Simulation summary

| compound | symmetry | system | method | remark | result |
|---|---|---|---|---|---|
| Ba₂Si₃O₈ | P2₁ | (001)-plane biaxial strain: +1.5% | DFT-PBEsol | - | E_strain 2.105 meV/atom; half-trace of the in-plane stress tensor (compression negative) 1.450 GPa |
| Sc₉Al₃O₂ | P3̄m1 | uniaxial strain ε = -3.6% along [112̄0] | DFT-PBEsol | - | E_strain 11.69 meV/atom; uniaxial tensile stress (negative in compression) -6.010 GPa |
| Ga7N3As3Sb | Imm2 | +1% uniaxial strain along [100] | DFT-PBEsol | - | E_strain 0.420 meV/atom; uniaxial tensile stress (negative in compression) 0.691 GPa |
| Sn₂Ge₅Se₇ | R3̄m | (0001)-plane biaxial strain: -3% | DFT-r2SCAN | - | E_strain 13.25 meV/atom; half-trace of the in-plane stress tensor (compression negative) -2.956 GPa |
| rhombohedral Lu6MoO12 | R-3 | -3% uniaxial strain along [0001], other dimensions held | PET-OMat-S+D3(BJ) (machine-learned potential) | - | E_strain 10.73 meV/atom; uniaxial tensile stress (negative in compression) -9.484 GPa |
| Pt₇Ni | Fm3̄m | [111] axis strained by -3%, remaining dimensions unchanged | DFT-HSE06 | doubtful: the cells may be in different spin or electronic states, so their differences needn't come from the stated change | E_strain -57.52 meV/atom; uniaxial tensile stress (negative in compression) -15.64 GPa |
| C₃₁H₂₇NO | P1 | (100)-plane biaxial strain: +1.2% | rVV10 | - | E_strain 0.155 meV/atom; half-trace of the in-plane stress tensor (compression negative) 0.200 GPa |
| zinc-blende CdTe | - | [001], [110] shear strain component = +1.5% | DFT-PBEsol | - | E_strain 0.477 meV/atom; shear component of the stress tensor 0.298 GPa |